Calculated properties

MnPtGe (No. 187), (11-20)-oriented surface, thickness t = 8.5 Å
functional: MACE-MPA-0 (machine-learned potential)
surface energy per unit area: 1.25 J/m^2

MgPb4S4Se (Imm2), (100) surface, 4.1 Å film
functional: mBEEF
remark: doubtful: it includes the strain energy of another functional's geometry
surface energy per unit area: 0.21 J/m^2